Simulation summary

Task: estimate the DFT (PBEsol) result for a kink in the densely packed steps, which alternate between type A and type B, on the (0001) facet of hexagonal Co in P63/mmc (unreconstructed, from vicinal (-1 3 -2 18), kink spacing 6.1 Å, terrace width 7.7 Å, averaged over A and B steps and over Co atoms with coordination number 8 (cutoff 2.92 Å)).
Answer: outward displacement from the bulk site (normal to the vicinal surface) -0.08 Å, mean change in its bond lengths from the bulk -1.3 %, centre of its occupied d states (relative to the Fermi level) -2.00 eV and atomic magnetic moment 1.73 μB